1. cubic F6FeKRb2: r2SCAN+U compression modulus 42 GPa
2. BeKLuS3 in Cmcm: r2SCAN hole effective mass along the a axis 0.30 m₀, m_h* along c 4.5 m₀, m_h* along b 6.0 m₀
3. Ga3InTi5 in P63/mcm: r2SCAN net spin moment 0.00 μB/atom
4. Na2Au in I4/mcm: r2SCAN total DOS at the Fermi energy calculated with SOC 0.30 per eV per atom
5. Ba2OSc2Sn2 in I4/mmm: r2SCAN solar absorptance of an opaque sample 58 %, visible light transmittance of a 10 nm film 37 %, bandwidth of hyperbolic dispersion 0.00 eV, average interband ε₂ between 800 and 2500 nm 16
6. ScInMo2O8 in P-3m1: r2SCAN+U n-type DOS effective mass 4.0 m₀, conduction-band effective DOS at 300 K 2e+20 cm⁻³, energy difference between the first and second conduction bands 0.00 eV, hole effective mass 3.0 m₀, hole DOS effective mass 3.7 m₀, VB effective density of states at 300 K 1.8e+20 cm⁻³
7. Ca3Na2NpO6 in C2/m: r2SCAN shifted to the HSE06 gap refractive index n along [010] at λ = 589 nm 1.82, refractive index at 589 nm in a direction 9° from the a axis 1.83, n(589 nm) nearly ⊥ ab 1.87
8. AlIrSi2Sr in I-4m2: r2SCAN volume-normalised absorption cross-section of a small spherical particle in water over 400–700 nm 15 μm²/μm³, volume-normalised absorption cross-section of a small spherical particle in water over 700–1350 nm 5.9 μm²/μm³
9. HfPd9Sn2 in P4/mmm: r2SCAN Im ε_inter at ħω = 3 eV 14, Im ε_inter at ħω = 5 eV 7.0
10. CuPd5Y6 in Cmmm: r2SCAN optical reflectivity R at 450 nm 33 %, optical reflectivity R at 550 nm 47 %, optical reflectivity R at 633 nm 58 %, optical reflectivity R at 650 nm 58 %
11. Nb5Cr4Ru in P4/mmm: r2SCAN real part of the dielectric constant at a wavelength of 633 nm 10, absorptive part ε_2 of the complex permittivity for 633 nm light 34
12. H6LiMnRb2 in P-3m1: r2SCAN average volume per atom 14.7 A^3/atom
13. La3NiPt in C2/m: r2SCAN spin contribution to the total magnetic moment with SOC 0.38 μB per formula unit
14. Rb2USi4O12 in P-1: r2SCAN shifted to the HSE06 gap + SOC refractive index n (λ → ∞) 1.59, ion-clamped dielectric constant 2.54, refractive index at 589 nm 1.61, long-wavelength refractive-index anisotropy 0.056, birefringence at 589 nm 0.056, Abbe number (ν_d) 58
15. Cu4RuSc in F-43m: r2SCAN Im ε_inter at ħω = 3 eV 15, Im ε_inter at ħω = 5 eV 5.6
16. Ca2ClMnO3 in P4/nmm: r2SCAN+U+rVV10 effective mass of holes in the a–b plane 7.9 m₀, m_h* along c 10 m₀